Computed values

AlGa$_{3}$N$_{4}$(010) [wurtzite (11-20)] covered by 4H SiC(11$\bar{2}$0) / r2SCAN+rVV10 / work of separation: 4.45 J/m2 / d$_{min}$ (film–substrate): 1.79 Å / interfacial dipole shift: 1.23 eV
Be in place of Ga at the interface of NiAl(001) on GaAs(001), 1.56×10¹⁴ per cm² / r2SCAN (remark: a lone dopant may differ; an idealized interface; this method failed its lab check on Si and Ge) / electron Schottky barrier height shift, doped minus undoped: 0.35 eV
BP(110) with a MoO$_{3}$(100) overlayer / r2SCAN+rVV10 with HSE06 band edges / valence band lineup (MoO$_{3}$ measured from BP): -2.40 eV / conduction band lineup (MoO$_{3}$ measured from BP): -1.15 eV
InGaN$_{2}$(100) [wurtzite (11-20)] with an InGaP$_{2}$(001) [zincblende (100)] overlayer / r2SCAN+rVV10 with HSE06 band edges / valence band lineup (InGaP$_{2}$ measured from InGaN$_{2}$): 0.23 eV / conduction band lineup (InGaP$_{2}$ measured from InGaN$_{2}$): 0.41 eV
BeSe(110) with a CaNb$_{2}$O$_{6}$(010) overlayer / r2SCAN+rVV10 with HSE06 band edges / valence band lineup (CaNb$_{2}$O$_{6}$ measured from BeSe): -3.49 eV / conduction band lineup (CaNb$_{2}$O$_{6}$ measured from BeSe): -1.54 eV
ZnSe(110) covered by In(101) / r2SCAN+rVV10 (remark: this method failed a lab check: work of separation) / work of separation: 0.44 J/m2
ZrSe$_{3}$(001) covered by ZrSi$_{2}$(021) / r2SCAN+rVV10 (remark: this method failed a lab check: work of separation) / work of separation: 0.74 J/m2
Ar(111) with a Ba$_{5}$Ta$_{4}$O$_{15}$(0001) overlayer / r2SCAN+rVV10 with HSE06 band edges / valence band lineup (Ba$_{5}$Ta$_{4}$O$_{15}$ measured from Ar): 5.77 eV / conduction band lineup (Ba$_{5}$Ta$_{4}$O$_{15}$ measured from Ar): -0.29 eV
Cd(0001)/Sr-terminated SrHfO$_{3}$(101) (orthorhombic perovskite structure) / r2SCAN+rVV10 (remark: this method failed a lab check: a work of adhesion's change between two substrates) / work of separation: 0.69 J/m2 / interfacial work of adhesion (bounded above by 2γ of the metal): 0.69 J/m2 / wetting angle: 60 °
tetragonal YSi$_{2}$(103) covered by YH$_{2}$(111) / r2SCAN+rVV10 / work of separation: 1.42 J/m2 / d$_{min}$ (film–substrate): 2.27 Å / contact potential: -1.36 eV
CoPt on amorphous SiO2 / r2SCAN with HSE06 band edges (remark: a learned potential made the glass; doubtful) / Schottky barrier Φ$_{p}$: 4.409 eV
interface between TaPd$_{2}$ and 4H-SiC(0001) / r2SCAN with HSE06 band edges (remark: this method failed its lab check) / Schottky barrier Φ$_{n}$: 1.49 eV / Schottky barrier Φ$_{p}$: 1.65 eV
Au2Pb on SiGe(001) / r2SCAN / interface energy E$_{int}$: 0.45 J/m2
YNiSb(110) covered by Ta$_{5}$Si$_{3}$(110) / r2SCAN+rVV10 / d$_{min}$ (film–substrate): 2.24 Å / interfacial dipole shift: 0.58 eV
P4/mmm MnAl(001) on I-42m Cu2HgGeS4(001) / r2SCAN+rVV10 / d$_{min}$ (film–substrate): 2.28 Å
AlWO$_{4}$(20$\bar{1}$) covered by Ti$_{3}$AlN(110) / r2SCAN+rVV10 (remark: this method failed a lab check: work of separation) / work of separation: 3.25 J/m2
Tm(10$\bar{1}$0)/Ta$_{3}$N$_{5}$(110) / r2SCAN+rVV10 with HSE06 band edges (remark: this method failed a lab check: a barrier's change between two metals on one substrate; 4f levels left out) / Schottky barrier Φ$_{n}$: 0.16 eV / Schottky barrier Φ$_{p}$: 2.07 eV
P63/mmc Er(0001) on R32 Ni3Se2(10-11) / r2SCAN+rVV10 / work of separation: 3.05 J/m2 / d$_{min}$ (film–substrate): 2.63 Å / contact potential: -1.15 eV
monolayer SnSe$_{2}$/ZrC(100) interface / r2SCAN+rVV10 with HSE06 band edges (remark: this method failed a lab check: a barrier's change between two contacts, against spectra) / Schottky barrier Φ$_{n}$: 0.009 eV / Schottky barrier Φ$_{p}$: 1.426 eV
HgI$_{2}$/ZrS$_{3}$ heterobilayer / r2SCAN+rVV10 / interlayer binding energy per unit area: 10.78 meV/Å^2 / d$_{int}$: 3.549 Å / dipole-induced potential step at the interface: 0.004 eV
I4/mcm Ta2Si(101) on P-3m1 Sm2O2Se(01-11) / r2SCAN+rVV10 (remark: this method failed a lab check: work of separation) / work of separation: 1.56 J/m2
crystalline MoN on amorphous HfSiO4 / r2SCAN with HSE06 band edges (remark: a learned potential made the glass; doubtful) / Schottky barrier Φ$_{p}$: 4.696 eV
BiTaO$_{4}$(100) covered by Nb$_{2}$C(100) / r2SCAN+rVV10 / d$_{min}$ (film–substrate): 1.90 Å
TiC(100)/Sc$_{2}$O$_{3}$(100) / r2SCAN+rVV10 with HSE06 band edges (remark: this method failed a lab check: a barrier's change between two metals on one substrate) / Schottky barrier Φ$_{n}$: 3.05 eV / Schottky barrier Φ$_{p}$: 2.64 eV